DFT results

DFT (PBEsol) run on In2AlAs3 [C2221], (110) surface, 5.6 Å thick film (remark: doubtful: the cells may differ in a second way, such as a distortion that only some of them made, so their differences needn't come from the stated change) finished: CBM depth below vacuum = 3.87 eV
r2SCAN+rVV10 run on beta-Sr2GeN2, (110) surface, 9.7 Å thick film finished: CBM depth below vacuum = 2.14 eV
HSE06 hybrid DFT run on NaScS2 [R-3m], (11-20) surface, 7.4 Å thick film finished: CBM depth below vacuum = 2.65 eV
SG4 run on Cs2CuBrCl6 [I4/mmm], (100) surface, 11.2 Å thick film finished: CBM depth below vacuum = 5.89 eV
vdW-DF-cx run on Pb5S2I6 [C2/m], sheet, 1L finished: CBM depth below vacuum = 3.65 eV
WC run on ZrNbNO3 [P21], (100) surface, 5.0 Å thick film finished: CBM depth below vacuum = 4.40 eV
vdW-DF2 run on Y2CI2, sheet finished: CBM depth below vacuum = 4.77 eV
r2SCAN meta-GGA run on LaRuAsO [P4/nmm], (100) surface, 4.1 Å thick film finished: CBM depth below vacuum = 3.97 eV
HSE06 hybrid DFT run on Si2CGe [Fmm2], (110) surface, 6.5 Å film finished: CBM depth below vacuum = 4.49 eV
DFT (PBEsol) run on Y2CuO4 [Cmce], (110) surface, 9.8 Å thick film finished: CBM depth below vacuum = 4.46 eV
optB88-vdW run on ordered Sc0.2In0.8N [Cm], (010) surface, 7.0 Å thick film finished: CBM depth below vacuum = 4.03 eV
HSEsol run on Sn4GeS5Se5, neutral Se_S (site 4 of 5) in a sheet, 30-site supercell (remark: doubtful) finished: CBM depth below vacuum = 5.48 eV